{"formula": "Ti6Au3N4", "sg": "No. 160", "xc": "r²SCAN", "mass density [g/cc]": 9.57, "ΔE vs. competing phases [meV per atom]": 82, "E_coh per atom [eV per atom]": 5.74, "density of states at the Fermi level [per eV per atom]": 0.43}
{"formula": "AuW2", "sg": "No. 67", "xc": "r²SCAN", "mass density [g/cc]": 19.09, "ΔE vs. competing phases [meV per atom]": 180, "E_coh per atom [eV per atom]": 6.27, "density of states at the Fermi level [per eV per atom]": 0.46}
{"formula": "strontium yttrium tantalate (Sr2YTaO6)", "sg": "No. 14", "xc": "r²SCAN", "mass density [g/cc]": 6.38, "ΔE vs. competing phases [meV per atom]": -45, "E_coh per atom [eV per atom]": 6.74}
{"formula": "WRe4C3", "sg": "P-6m2", "xc": "GGA-PBEsol", "mass density [g/cc]": 18.01, "ΔE vs. competing phases [meV per atom]": 13, "density of states at the Fermi level [per eV per atom]": 0.22}
{"formula": "GaPdF7", "sg": "No. 14", "xc": "r2SCAN+rVV10", "mass density [g/cc]": 4.91, "ΔE vs. competing phases [meV per atom]": 26, "E_coh per atom [eV per atom]": 3.58}
{"formula": "HgPd8K3", "sg": "No. 194", "xc": "r²SCAN", "mass density [g/cc]": 8.17, "ΔE vs. competing phases [meV per atom]": 47, "E_coh per atom [eV per atom]": 3.06, "density of states at the Fermi level [per eV per atom]": 0.63}
{"formula": "GaZnBa3", "sg": "No. 63", "xc": "r2SCAN+rVV10", "mass density [g/cc]": 4.70, "ΔE vs. competing phases [meV per atom]": 24, "E_coh per atom [eV per atom]": 2.54, "density of states at the Fermi level [per eV per atom]": 0.61}
{"formula": "Nb5C2", "sg": "No. 15", "xc": "r²SCAN", "mass density [g/cc]": 7.83, "ΔE vs. competing phases [meV per atom]": 89, "E_coh per atom [eV per atom]": 7.19, "density of states at the Fermi level [per eV per atom]": 0.55}